Q: What does r2SCAN give for intermetallic MnPd5Cu2 (space group I4/mmm)?
A: The quadrupole coupling size (Cu) is 10.4 MHz and the highest NQR line (Cu) is 5.55 MHz.

Task: estimate the r²SCAN+rVV10 result for Pb2HgO2Br2 (space group C2/m).
Answer: field gradient Vzz (Br) 4.33 ×10²¹ V/m², field gradient's asymmetry (Br) 0.50, quadrupole coupling size (Br) 32.3 MHz and highest NQR line (Br) 16.8 MHz